When Hf4NbMoC2N4 (space group P1) is calculated with AM05 (remark: doubtful: it includes the strain energy of another functional's geometry), the Hf₄NbMoN₆–Hf₄NbMoC₆ mixing energy (Amm2 endmembers as reference) is -9.421 meV per atom.